Simulation summary

* intermetallic BaPtIn₆ (P4/mmm): r2SCAN surface energy of the most stable facet and termination 0.64 J m-2, work function Φ for the most stable facet and termination 3.93 eV
* yttrium magnesium telluride (Y₂MgTe₄) (Imma): r2SCAN+rVV10 calculated energy band gap 0.8 eV
* lead hafnium titanium oxide (Pb₅HfTi₄O₁₅) (Cm): r2SCAN+U magnetic moment per atom 0.0 Bohr magnetons per atom
* chromium gallium carbide (Cr₃GaC₂) (P6₃/mmc): r2SCAN surface energy of the most stable facet and termination 1.65 J m-2, work function Φ for the most stable facet and termination 4.41 eV
* NaNd5Se8 (I-4): r2SCAN+rVV10 E_form -2.2 eV atom⁻¹
* zinc titanium niobium oxide (ZnTiNb₂O₈) (P2): HSE06 calculated direct gap E_g^dir 4.21 eV
* Hf₁₂Zr₄N₁₅F (P3̄m1), non-spin-polarized: r2SCAN D_calc 11.98 g/cc, cohesive energy per atom 7.25 eV atom⁻¹, DOS at the Fermi level 0.257 per eV per atom
* Cu2MgV2O8 (P-1): r2SCAN+U shear elastic modulus 31 GPa, tensile modulus 81 GPa
* Al₇C₃N₃ (P6₃mc): HSE06 calculated energy band gap 0.0 eV
* mercury cadmium ruthenium telluride (Hg₈Cd₃RuTe₁₂) (P1), (301) surface plane: r2SCAN+rVV10 surface energy per unit area 0.3 J m-2
* Cu3TaSe2S2 (Cmm2): r2SCAN volume 22 Å³ per atom
* NaZr3Te6 (P-31m): rev-vdW-DF2 volume 31 Å³ per atom